DFT results

* PtMo3Hf2 (R-3m): r2SCAN cell volume per atom 17.6 Å³ per atom